{"formula": "CoSi2 (fluorite, C1), Σ11 (113)[1-10] symmetric tilt GB, B on Si site", "case": "one solute per 0.94 nm² of boundary area", "xc": "RPBE", "remark": "not checked against measurements", "segregation energy from a substitutional site in bulk CoSi2 (negative if bound) (most stable site) [eV]": -1.06}